Simulation summary

Formula & Case & lab value & Theory & Result \\
\hline
zinc blende ClCu & - & a = 5.41 Å (zincblende (B3), 298 K), density 4.136 g/cm³ (nantokite, 298 K) & DFT (PBE) & a 5.425 angstrom; density 4.118 g/cm^3; ⟨d$_{NN}$⟩ 2.349 angstrom; average distance between Cu and its 4 nearest neighbours 2.349 angstrom \\
AlN & 2D slab & - & DFT (PBE) & a 3.129 angstrom; ⟨d$_{NN}$⟩ 1.807 angstrom; distance between the outermost atomic planes 0.000 angstrom; average distance between Al and its 3 nearest neighbours 1.807 angstrom \\